A top Cu atom (originally bonded to 3 O) carrying 2 Cl and 2 NH3 (the surface has 2 H on its O atoms) on clean CuO(111) (A = 1.39 nm² per surface cell) was studied in r2SCAN+rVV10 (remark: a state may be metastable; an electron also moves, which the equation doesn't show; another spin state is close in energy; r2SCAN+rVV10 distorts this crystal's cell), where its Bader charge of the Cu atom equals 0.66 e, its total Bader charge of the ligands equals -0.98 e, its outward displacement of the Cu atom equals 2.96 Å and its number of the Cu atom's remaining bonds to the surface equals 0.